Within TASK, oxygen vacancy (V_O) close to the interface between amorphous Al2O3 and amorphous InGaZnO4 (1.2 Å deep in a-Al2O3, measured from interface 1) (remark: one site in one model; one charge is only metastable; the defect moves or rebonds away from this site; includes a wider rearrangement of the stack; a lower structure may be missing; the same calculation in HSE06 missed its lab check) is found to have a Fermi level above the amorphous InGaZnO4 VBM at which charge states +2 and +1 have equal formation energy of 3.14 eV.

Within r²SCAN, V_O–H complex near the a-SiO2/a-InGaZnO4 interface (3.1 Å deep in a-InGaZnO4, measured from interface 2) (remark: one site in one model; a metastable level in HSE06; the glass itself may hold the carrier; the passivant doesn't stay bonded at the defect; its depth differs with its charge; the same calculation in HSE06 missed its lab check) is found to have a Fermi level above the amorphous InGaZnO4 VBM at which charge states +2 and +1 have equal formation energy of 1.01 eV.

V_O–S complex near the a-HfO2/a-InGaZnO4 interface (0.8 Å deep in a-InGaZnO4, measured from interface 1) was studied in HISS (remark: one site in one model; a metastable level in HSE06; the passivant doesn't stay bonded at the defect; includes a wider rearrangement of the stack; an unsure charge correction; the same calculation in HSE06 missed its lab check), where its Fermi level above the amorphous InGaZnO4 VBM at which charge states +5 and +4 have equal formation energy equals 2.00 eV.